Calculated properties

Zr2CuHg [P4/mmm]; PET-OMat-S (machine-learned potential); shear modulus (Hill average): 24.84 GPa; Young's modulus (Hill average): 69.10 GPa; elastic constant C11: 113.3 GPa; elastic constant C12: 97.67 GPa; elastic constant C13: 99.77 GPa; elastic constant C33: 135.2 GPa
Ti3CO8 [P1]; PBEsol (remark: without LO-TO splitting); top optical phonon: 1107 cm⁻¹
Sb₂SnSe₅ [P1], -1.6% biaxial strain in the (001) plane; rVV10; energy relative to the unstrained cell: 1.106 meV/atom; mean in-plane stress, positive in tension: -0.338 GPa
TiV₂Mn₃ [P4/mmm]; PET-OMat-S (machine-learned potential) (remark: without LO-TO splitting); top optical phonon: 343 cm⁻¹
Au₃InBi₂ [I4/mmm]; SevenNet-0 (machine-learned potential) (remark: without LO-TO splitting); top optical phonon: 104 cm⁻¹
Mg4ZnO5 [I4/mmm], +2.4% biaxial strain in the (001) plane, other dimensions held; PBEsol; energy relative to the unstrained cell: 11.57 meV/atom; mean in-plane stress, positive in tension: 8.037 GPa
KRhF₆ [R3̄], at 15 GPa; WC; net moment: 0.25 μB per atom
HfIrRhIn [I-4m2]; r²SCAN; density: 14.59 g/cm³; mean distance to the nearest neighbour: 2.806 Å; lattice constant a: 4.341 Å; lattice constant c: 7.111 Å; mean distance from the Hf site to its 12 nearest neighbours: 2.893 Å
Ga₂Se₃ [I4₁md], +2.4% biaxial strain in the (001) plane, other dimensions held; r²SCAN (remark: without LO-TO splitting); top optical phonon: 294 cm⁻¹
LaAlSn₂ [P3̄m1], on the lattice of LaAlGe2; HSE06; density of states within about 0.2 eV of the Fermi level: 0.369 states/eV per atom
HfS₂ [Fd3̄m]; r²SCAN; Poisson's ratio (Hill average): 0.222; longitudinal speed of sound in a polycrystal: 4.019 km/s; transverse speed of sound in a polycrystal: 2.404 km/s; elastic Debye temperature: 278.6 K
KLuO2 [P63/mmc]; r2SCAN+D3(BJ)-ATM; energy of formation: -3.07 eV per atom
Cs₄RbCuO₂Te [P4/mmm]; r²SCAN; mean electron mass: 0.52 electron masses
InSnSb [P6₃mc]; PET-MAD-S 1.6 (machine-learned potential); volume: 30.4 Å³ per atom
Y₃Sc₂InN₆ [P2/m]; HSE06; density: 5.822 g/cm³; mean distance to the nearest neighbour: 2.319 Å; lattice constant a: 5.787 Å; lattice constant b: 3.348 Å; lattice constant c: 8.177 Å; β of the conventional cell: 90.12 °
LaCd2HgSi [I4mm]; PBEsol (remark: without LO-TO splitting); top optical phonon: 313 cm⁻¹
Bi2PbSnO6 [R-3]; M06-SX; calculated band gap: 2.78 eV
C15 NbCo₂ [Fd3̄m], +1% uniaxial strain along [111]; SevenNet-0 (machine-learned potential); lowest optical phonon at the zone centre (negative if imaginary): 51.04 cm⁻¹
SrLuCuSe2S [Cmc21]; HSE06; energy of formation: -1.78 eV per atom
Sn2TaSe4Te2 [P3m1]; BEEF-vdW; calculated band gap: 0.00 eV
CaVO₂ [R3̄m]; PBEsol+SOC (remark: not the ground state); density of states within about 0.2 eV of the Fermi level: 0.707 states/eV per atom; largest spin moment on one atom: 2.376 μB; largest orbital moment on one atom, in size: 0.047 μB
Mn₂FeZn [P4/mmm]; LDA (VWN); net moment: 1.47 μB per atom
VCr₂ [C2/m]; r²SCAN; density: 7.231 g/cm³; mean distance to the nearest neighbour: 2.465 Å; lattice constant a: 8.637 Å; lattice constant b: 4.058 Å; lattice constant c: 4.946 Å; β of the conventional cell: 124.8 °
CoPdAgIn [Pmmm], +4.5% shear strain between [001] and [010]; v2-sregTM; density of states within about 0.2 eV of the Fermi level: 0.405 states/eV per atom; mean Fermi velocity: 4.950 10⁵ m/s; spin polarisation near the Fermi level: -14.16 %; largest spin moment on one atom: 1.727 μB
Al₂Se₅ [I4/m], +1% uniaxial strain along [100]; PBEsol; energy relative to the unstrained cell: 0.400 meV/atom; uniaxial stress, positive in tension: 0.533 GPa
In₂AlBAs₄ [Amm2], at 3 GPa; r2SCAN+D3(BJ); volume: 21.8 Å³ per atom
BeAg2SnTe4 [I-4]; r2SCAN+D3(BJ); volume: 29.7 Å³ per atom
GeInSbSe [P3m1]; HSE06+D3(BJ); calculated smallest direct gap: 0.450 eV; hole mass (harmonic mean over directions): 0.149 m_e
AuCuGa₂O₄ [P6̄m2]; PET-MAD-S 1.6 (machine-learned potential); shear modulus (Hill average): 61.99 GPa; Young's modulus (Hill average): 165.4 GPa; elastic constant C11: 250.0 GPa; elastic constant C12: 96.10 GPa; elastic constant C13: 101.8 GPa; elastic constant C33: 441.8 GPa
SrYAg₂ [P4/mmm], on the lattice of SrCaAg2; MS-B86bl (remark: doubtful: the average over energy may be far from the value at the Fermi level itself, and can even change the other way); density of states within about 0.2 eV of the Fermi level: 0.871 states/eV per atom
AgAl₄ [R3̄m]; r2SCAN+rVV10; calculated band gap: 0.00 eV
Sr₂MgS₃ [P3̄m1]; vdW-DF-C09; hole mass (harmonic mean over directions): 0.489 m_e